Formula & Symmetry & System & Functional & Remark & Work function [eV] \\
\hline
Pt-Au-Ag compound PtAu4Ag & Cmc21 & (010) surface plane, 22.1 Å thick film & HSE06 & doubtful: the cells may differ in a second way, such as a distortion that only some of them made, so their differences needn't come from the stated change & 4.87 \\
MnPtCuAl & - & (110) film, about 11 Å thick, with Ga for the outermost Al & PBEsol & - & 4.67 \\
Pd6Cu2Ge (palladium copper germanide) & P-62m & (10-10) surface plane, 18.8 Å thick film & HSE06 & - & 4.63 \\
Hf2Zr3Rh3 & Immm & (100) surface, 8.5 Å film & HSE06 & - & 3.79 \\
Y5AuTe4 (yttrium gold telluride) & I4/m & (001) surface plane, 12.1 Å thick film & r²SCAN & - & 3.21 \\
ordered Ta2W0.5Mo0.5 & P4/mmm & (110) surface plane, 4.5 Å thick film & r²SCAN & - & 4.65 \\
ordered CoSn0.5Ge0.5 & P21/c & (001) surface plane, 5.4 Å thick film & HISS & doubtful & 4.47 \\
HfTa4C5 & I4/mmm & (001) surface, 11.2 Å film & PBEsol & - & 3.70 \\
Zr6CN2 & P-31m & (10-10) surface plane, 19.6 Å thick film & PBEsol & - & 3.10 \\
NbPt2 & Immm & (110) surface, 4.6 Å film & r2SCAN+SOC & - & 4.70 \\
Pt-Pd-Bi compound PtPd3Bi8 & R-3 & (0001) surface plane, 7.8 Å thick film & r2SCAN+SOC & - & 4.04 \\
Gd-Cu-Ga compound GdCuGa3 & I4mm & (100) surface plane, 4.1 Å thick film & HSE12 & doubtful & 4.34 \\
SrRh2 & P63/mmc & (10-10) surface, 4.7 Å film & LDA & - & 1.85 \\
Nb2Se3 (niobium selenide) & - & substitutional tantalum on the niobium site (TaNb) (site 1 of 2) in a sheet, substitution level 1/14 & HISS & doubtful: the cells may differ in a second way, such as a distortion that only some of them made, so their differences needn't come from the stated change & 5.36 \\
MoRh4Pt4 & I4/mmm & (100) surface, 12.2 Å film & PBEsol & - & 5.18 \\
Ca3IrAl3Si2 & - & (10-10) film, about 12 Å thick (on the ordered crystal's own axes), with Sr for the outermost Ca & BLYP & - & 1.44 \\
TaVMoC2 (tantalum vanadium molybdenum carbide) & R3m & (11-20) surface plane, 4.5 Å thick film & PBEsol & - & 3.91 \\
BaRu2Ge2 (barium ruthenium germanide) & Fddd & (010) surface plane, 7.9 Å thick film & r²SCAN & - & 3.80 \\
Mo3CoNi2Si3 (molybdenum cobalt nickel silicide) & Imm2 & (010) surface plane, 6.1 Å thick film & MS-B86bl & - & 4.58 \\
Y5SiSe5 & C2/m & (100) surface plane, 12.1 Å thick film & LDA & - & 3.74 \\
BaPt & P63/mmc & (11-20) surface, 7.5 Å film & HSE06 & doubtful & 2.20 \\
Ti-Mo compound TiMo2 & P-3m1 & (10-10) surface plane, 7.6 Å thick film & PBEsol & - & 4.12 \\
BaIrRhB2 (barium iridium rhodium boride) & I-4m2 & (100) surface plane, 7.8 Å thick film & LDA & - & 3.97 \\
Pt-Ni-Zn compound Pt2NiZn & I4/mmm & (100) surface plane, 3.9 Å thick film & AM05 & doubtful & 4.78 \\
Ti-Au-Al compound Ti3AuAl2 & P4/mmm & (110) surface plane, 6.0 Å thick film & PBEsol & - & 4.17 \\
Mo-Co-Pt compound MoCo2Pt & I-4m2 & (100) surface plane, 5.5 Å thick film & HSE06 & - & 4.50 \\
Sc4PdCu2Ga & R-3m & (10-10) surface, 5.3 Å film & HISS & - & 3.41 \\
Nb2Mo3Se10 (niobium molybdenum selenide) & - & substitutional tungsten on the niobium site (WNb) (site 2 of 2) in a sheet, substitution level 1/4 & r²SCAN & - & 5.53 \\
Ru-Co-Al compound Ru2CoAl3 & P4/mmm & (101) surface plane, 5.6 Å thick film & HISS & doubtful: the cells may be in different spin or electronic states, so their differences needn't come from the stated change & 4.16 \\
Y-Ti-Nb-Ir compound YTiNbIr2 & I-4m2 & (100) surface plane, 4.3 Å thick film & r2SCAN+SOC & - & 3.92 \\
AuSb (gold antimonide) & Fm-3m & (110) surface plane, 10.0 Å thick film & PBEsol & - & 4.77 \\
Mg-Zn compound Mg4Zn3 & P63/m & (0001) surface plane, 11.5 Å thick film & HSE06 & - & 3.89 \\